Relaxed structures from a DFT study of Cu substituting for Si at the Σ9 (221)[1-10] symmetric tilt grain boundary in fluorite CoSi2

They can include metastable forms and reference structures, such as a clean host or a free molecule. Learned potentials proposed many of the starting structures, and made any amorphous part.

A slab (84 Co and 168 Si atoms), relaxed in r2SCAN with the first 42 atoms held:
252
Lattice="11.276 0 0 0 11.276 0 0 0 37.57" pbc="T T F"
Si 0.838 6.887 16.794
Si 4.597 6.887 16.794
Si 8.356 6.887 16.794
Si 2.748 1.218 16.913
Si 6.507 1.218 16.913
Si 10.266 1.218 16.913
Co 0.875 2.453 17.428
Co 4.633 2.453 17.428
Co 8.392 2.453 17.428
Si 2.754 3.601 17.701
Si 6.513 3.601 17.701
Si 10.271 3.601 17.701
Si 0.875 9.292 17.97
Si 4.634 9.292 17.97
Si 8.392 9.292 17.97
Co 2.731 10.625 18.199
Co 6.49 10.625 18.199
Co 10.249 10.625 18.199
Si 0.838 0.519 18.541
Si 4.596 0.519 18.541
Si 8.355 0.519 18.541
Si 1.045 6.157 19.025
Si 4.804 6.157 19.025
Si 8.562 6.157 19.025
Co 2.91 4.987 19.367
Co 6.669 4.987 19.367
Co 10.427 4.987 19.367
Si 1.008 3.654 19.596
Si 4.766 3.654 19.596
Si 8.525 3.654 19.596
Si 2.888 9.239 19.865
Si 6.646 9.239 19.865
Si 10.405 9.239 19.865
Co 1.008 8.091 20.138
Co 4.767 8.091 20.138
Co 8.525 8.091 20.138
Si 2.893 6.856 20.653
Si 6.652 6.856 20.653
Si 10.41 6.856 20.653
Si 1.044 1.249 20.772
Si 4.803 1.249 20.772
Si 8.562 1.249 20.772
Si 2.747 5.025 6.49
Si 6.506 5.025 6.49
Si 10.264 5.025 6.49
Co 0.867 6.329 6.803
Co 4.626 6.329 6.803
Co 8.384 6.329 6.803
Si 2.747 7.516 7.315
Si 6.506 7.516 7.316
Si 10.264 7.516 7.315
Si 0.867 1.933 7.373
Si 4.626 1.933 7.373
Si 8.384 1.933 7.373
Co 2.746 3.151 7.701
Co 6.504 3.15 7.701
Co 10.263 3.151 7.701
Si 0.866 4.426 8.097
Si 4.625 4.426 8.097
Si 8.384 4.426 8.098
Si 2.746 10.046 8.155
Si 6.504 10.046 8.155
Si 10.263 10.046 8.155
Co 0.866 11.249 8.526
Co 4.624 11.249 8.526
Co 8.383 11.249 8.526
Si 2.745 1.251 8.992
Si 6.504 1.251 8.992
Si 10.263 1.251 8.992
Si 0.868 6.909 9.006
Si 4.627 6.909 9.006
Si 8.386 6.909 9.006
Co 2.747 8.148 9.486
Co 6.506 8.148 9.487
Co 10.265 8.148 9.487
Si 2.745 3.778 9.894
Si 6.504 3.778 9.894
Si 10.262 3.778 9.894
Si 0.867 9.399 9.897
Si 4.625 9.399 9.897
Si 8.384 9.399 9.897
Co 0.865 5.032 10.329
Co 4.624 5.032 10.329
Co 8.383 5.032 10.329
Si 0.863 0.62 10.74
Si 4.622 0.62 10.74
Si 8.381 0.62 10.74
Si 2.743 6.265 10.802
Si 6.502 6.265 10.802
Si 10.261 6.265 10.802
Co 2.741 1.881 11.197
Co 6.5 1.881 11.197
Co 10.259 1.88 11.197
Si 0.861 3.138 11.651
Si 4.62 3.138 11.651
Si 8.378 3.138 11.651
Si 2.74 8.771 11.697
Si 6.499 8.77 11.697
Si 10.258 8.771 11.697
Co 0.861 10.029 12.104
Co 4.62 10.029 12.104
Co 8.379 10.029 12.105
Si 2.741 0.002 12.517
Si 6.499 0.002 12.517
Si 10.258 0.002 12.517
Si 0.86 5.642 12.553
Si 4.619 5.642 12.553
Si 8.377 5.642 12.553
Co 2.738 6.887 13.025
Co 6.497 6.887 13.025
Co 10.256 6.887 13.025
Si 2.738 2.519 13.41
Si 6.497 2.519 13.409
Si 10.255 2.519 13.409
Si 0.857 8.156 13.439
Si 4.616 8.156 13.439
Si 8.374 8.155 13.439
Co 0.856 3.772 13.885
Co 4.615 3.772 13.884
Co 8.374 3.772 13.884
Si 0.859 10.638 14.316
Si 4.618 10.638 14.315
Si 8.376 10.638 14.316
Si 2.734 5.017 14.363
Si 6.493 5.017 14.364
Si 10.251 5.017 14.364
Co 2.738 0.627 14.717
Co 6.497 0.627 14.717
Co 10.255 0.627 14.717
Si 0.858 1.861 15.167
Si 4.617 1.861 15.167
Si 8.375 1.861 15.166
Si 2.727 7.504 15.214
Si 6.485 7.503 15.214
Si 10.244 7.503 15.214
Co 0.851 8.763 15.686
Co 4.61 8.764 15.686
Co 8.369 8.763 15.686
Si 2.732 10.016 16.048
Si 6.491 10.016 16.049
Si 10.25 10.016 16.049
Si 0.854 4.34 16.059
Si 4.613 4.34 16.059
Si 8.372 4.339 16.058
Co 2.722 5.629 16.662
Co 6.482 5.628 16.665
Co 10.239 5.628 16.664
Co 2.921 11.267 20.919
Co 6.681 11.267 20.892
Co 10.437 11.263 20.903
Si 2.908 4.378 21.519
Si 6.667 4.378 21.516
Si 10.434 4.377 21.516
Si 1.034 9.974 21.509
Si 4.789 9.974 21.505
Si 8.548 9.972 21.508
Co 1.035 3.125 21.884
Co 4.791 3.126 21.881
Co 8.555 3.127 21.871
Si 6.679 1.869 22.333
Si 10.439 1.865 22.345
Si 2.918 1.866 22.375
Si 1.032 7.496 22.399
Si 4.783 7.493 22.395
Si 8.545 7.491 22.397
Co 2.907 6.261 22.848
Co 6.664 6.262 22.849
Co 10.433 6.26 22.85
Si 8.55 5.004 23.235
Si 6.673 10.646 23.189
Si 10.432 10.646 23.203
Si 2.916 10.666 23.222
Si 1.036 4.991 23.28
Si 4.786 4.995 23.268
Co 1.042 9.404 23.685
Co 4.795 9.401 23.675
Co 8.546 9.394 23.685
Si 1.045 2.525 24.131
Si 4.79 2.525 24.125
Si 8.564 2.522 24.108
Si 10.433 8.155 24.149
Si 2.917 8.142 24.173
Si 6.666 8.137 24.182
Co 6.679 1.251 24.51
Co 10.438 1.251 24.53
Co 2.919 1.274 24.593
Si 1.039 0.007 24.994
Si 4.803 0.005 24.973
Si 8.563 -0.001 24.989
Si 2.916 5.633 25.04
Si 6.657 5.642 25.047
Si 10.46 5.64 25.052
Co 8.56 4.41 25.441
Co 1.069 4.369 25.511
Co 4.777 4.382 25.491
Si 6.697 3.144 25.795
Si 10.433 3.139 25.841
Si 4.788 8.745 25.894
Si 1.051 8.762 25.915
Si 8.527 8.751 25.914
Si 2.926 3.113 26.011
Co 2.93 7.479 26.396
Co 6.641 7.482 26.421
Co 10.426 7.53 26.358
Si 6.709 0.588 26.708
Si 10.44 0.628 26.756
Si 2.928 0.66 26.812
Si 1.02 6.271 26.826
Si 8.55 6.265 26.824
Si 4.785 6.217 26.904
Co 4.804 10.645 27.169
Co 8.568 10.646 27.22
Co 1.057 10.677 27.21
Si 4.867 3.738 27.631
Si 8.593 3.812 27.649
Si 2.925 9.409 27.644
Si 1.06 3.78 27.72
Si 6.679 9.408 27.668
Si 10.452 9.426 27.662
Co 6.764 2.494 27.953
Co 10.453 2.537 28.038
Si 4.902 1.254 28.364
Co 2.996 2.526 28.369
Si 1.04 1.293 28.497
Si 8.606 1.267 28.499
Si 2.924 6.876 28.61
Si 6.622 6.885 28.648
Si 10.368 6.97 28.578
Co 0.929 5.715 29.047
Co 8.527 5.661 29.053
Co 4.763 5.439 29.219
Si 6.767 4.325 29.439
Si 10.399 4.414 29.394
Si 1.056 10.106 29.438
Si 4.773 10.132 29.416
Si 2.635 4.527 29.537
Si 8.524 10.1 29.453
Co 2.936 8.822 29.85
Co 6.619 8.866 29.886
Co 10.425 8.88 29.884
Si 10.441 1.931 30.245
Si 6.749 1.976 30.218
Si 4.425 3.257 30.23
Si 4.77 7.574 30.216
Si 8.533 7.629 30.208
Si 1.032 7.656 30.177
Co 4.672 0.995 30.531
Co 8.555 0.725 30.698
Co 1.117 0.77 30.657
Si 2.961 10.775 30.96
Si 10.518 10.827 31.021
Si 6.553 10.876 31.004
